Simulation summary

BLYP gives zinc-blende GaSb (space group F-43m) (+4.5% shear strain between [110] and [001]) a calculated bandgap energy of 0.00 eV. When unstrained GaSb (sphalerite, F-43m) is measured, the band gap is 0.72 eV.
SevenNet-l3i5 (machine-learned potential) gives HgSnCl6 (space group #148) an elastic constant C44 of 5.12 GPa, a ν_H of 0.372, a longitudinal wave velocity of the polycrystalline aggregate of 2.692 km/s, a shear sound speed (polycrystalline) of 1.216 km/s and a Debye temperature from elastic constants of 136.9 K.
PBEsol gives Mg3Zr2 (space group #166) (+1% isotropic strain within the (0001) plane) a volume of 23.0 A^3/atom.
WC predicts that Sr8BaLaZn2 (space group #139) has a formation energy from the elements of 0.02 eV per atom.
PBEsol predicts that In2SbGaAlAs5 (space group #8) has a volume of 26.4 A^3/atom.
mBEEF predicts that Ni2CuAl (space group #139) (-0.5% isotropic strain within the (001) plane) has a volume of 11.1 A^3/atom.
r2SCAN predicts that AlB2-type TaB2 has an electronic mean free path ℓ at 300 K of 5.452 nm.
vdW-DF-cx predicts that HfTi3Cu2 (space group #99) has a mean density of states in a window of roughly ±0.2 eV centred on E_F of 0.586 states/eV per atom.
EAM (force field) predicts that Zr4PtCu (space group #97) has a bulk elastic modulus of 120 GPa.
AM05 predicts that Ca3Cu2O5 (space group #71) has a mean density of states in a window of roughly ±0.4 eV centred on E_F of 0.192 states/eV per atom.
r2SCAN-L predicts that YPdCd4 (space group #216) has a calculated bandgap energy of 0.00 eV.
LAK gives Mg4InNbO8 (space group #216) a calculated minimum vertical band gap of 3.725 eV.
PBEsol gives Cu2O (space group Pn-3m) (+3% shear strain between [110] and [001]) a lowest zone-centre optic mode frequency (negative when imaginary) of 66.26 cm-1.
HSE06 predicts that Au2HgSiSSe3 (space group Cm) (on the lattice of Ag2HgSiSSe3) has an average nearest-neighbor distance of 2.321 angstrom and a mean Au-site bond distance (CN = 4) of 2.759 angstrom.
PBEsol gives EuSb2O4I (space group #123) a mean density of states in a window of roughly ±0.2 eV centred on E_F of 0.781 states/eV per atom, a degree of spin polarisation around E_F of 90.39 %, a Hill-averaged shear modulus G_H of 41.54 GPa, a polycrystalline Young's modulus (Hill) of 104.6 GPa, an elastic constant C11 of 162.9 GPa and an elastic constant C12 of 88.01 GPa.
SCAN+rVV10 gives CaYTiPt2 (space group #119) a mean density of states in a window of roughly ±0.2 eV centred on E_F of 0.768 states/eV per atom.
PBEsol predicts that Pb4CdSnS6 (space group #164) (remark: without LO-TO splitting) has a highest optical phonon frequency at Γ of 240 cm-1.
PET-MAD-S 1.6+D3(BJ) (machine-learned potential) predicts that KLiSnS2 (space group C2/m) (at 1 GPa) has a volume of 24.4 A^3/atom.
r2SCAN predicts that MgHgS2 (space group #160) (pressurized to 1 GPa) has a dilatation ΔV/V of -1.614 %.
HSE06 gives o-HfO2 (space group #29) (-1% isotropic strain within the (100) plane) a calculated bandgap energy of 6.14 eV. Measurements on unstrained HfO2 (amorphous) find a band gap of 5.7 eV (electron energy loss spectroscopy).
sX-LDA gives BaMg2P2 (space group I4/mmm) a calculated minimum vertical band gap of 1.526 eV.
PBEsol gives TiVGe (space group P4/nmm) a volume of 14.6 A^3/atom.
HSE06 predicts that Ba2Ga2O5 (space group #12) has a calculated minimum vertical band gap of 4.525 eV.
r2SCAN gives AgCuAl2 (space group I-4m2) an electron-phonon resistivity at 300 K of 8.8 μΩ-cm.